First-principles data

Crystal; Symmetry; System; Functional; Remark; Result
Ca2Al3Ga5; Amm2; +3% biaxial strain in the (010) plane; DFT (LDA); -; mean density of states in a window of roughly ±0.2 eV centred on EF 0.241 states/eV per atom
Bi-IV; Cmce; -1.5% biaxial strain in the (010) plane; HSEsol+SOC; -; mean density of states in a window of roughly ±0.2 eV centred on EF 0.462 states/eV per atom
TiRh2B4; Immm; -; DFT (r2SCAN); doubtful; mean density of states in a window of roughly ±0.2 eV centred on EF 0.304 states/eV per atom
tetragonal SnMgSe2; No. 123; on the lattice of MgPbSe2; DFT (PBEsol); -; mean density of states in a window of roughly ±0.2 eV centred on EF 0.092 states/eV per atom
tetragonal CuPt4Ni4; No. 139; +3% biaxial strain in the (110) plane; rMS-RPBEl; -; "mean density of states in a window of roughly ±0.2 eV centred on EF 1.077 states/eV per atom; spin polarisation in the vicinity of the Fermi level -46.52 %; largest local spin magnetic moment μ_spin 0.872 μ_B"
monoclinic Al5Ni2Ru3; No. 10; -; LAK; -; mean density of states in a window of roughly ±0.2 eV centred on EF 0.210 states/eV per atom
orthorhombic ZnPd2Y; No. 51; -; hybrid DFT (HSE06); -; mean density of states in a window of roughly ±0.2 eV centred on EF 0.386 states/eV per atom
tetragonal AlCuNiMo; No. 99; +1% biaxial strain in the (100) plane; DFT (r2SCAN); -; "mean density of states in a window of roughly ±0.2 eV centred on EF 0.485 states/eV per atom; mean carrier speed at the Fermi energy 4.915 10⁵ m/s"
tetragonal Cu2PtSc2; No. 139; -; optB88-vdW; -; mean density of states in a window of roughly ±0.2 eV centred on EF 0.406 states/eV per atom
L12 Co3Ta; No. 221; -1.5% uniaxial strain along [111]; DFT (r2SCAN); -; "mean density of states in a window of roughly ±0.2 eV centred on EF 0.710 states/eV per atom; mean carrier speed at the Fermi energy 2.964 10⁵ m/s; elastic strain energy 3.977 meV per atom; uniaxial stress (+ tensile, − compressive) -7.143 GPa"
tetragonal Mn2YC2; No. 139; -; DFT (PBEsol); -; "mean density of states in a window of roughly ±0.2 eV centred on EF 0.821 states/eV per atom; spin polarisation in the vicinity of the Fermi level 3.95 %; largest local spin magnetic moment μ_spin 0.521 μ_B; magnetocrystalline anisotropy energy (MAE, easy axis positive) 0.020 meV per atom; magnetocrystalline anisotropy constant K (K > 0 for an easy axis) 0.278 MJ/m³; orbital moment m_orb of the most strongly magnetic element 0.006 μ_B"
orthorhombic In3Ti5; No. 65; -; HISS; -; mean density of states in a window of roughly ±0.2 eV centred on EF 0.717 states/eV per atom